- Rh2Pd in P-3m1: HISS+SOC theoretical band-gap energy 0.00 eV
- D019 Fe3Ga, Ag(Ga), 1 in every 6 substituted: PBEsol+DMFT maximum dynamically screened moment of a d shell in the paramagnetic state 1.607 μB, largest unscreened (instantaneous) d-shell local moment 2.255 μB
- MnP-type platinum monogermanide (110) in Pnma, slab thickness = 9.4 Å: HSE06 electronic density of states near the Fermi level (within about 0.2 eV) 0.319 states/eV per atom
- famatinite-type Cu3SbSe4, Nb(Sb), 1 in every 4 substituted: PBEsol electronic density of states near the Fermi level (within about 0.4 eV) 0.372 states/eV per atom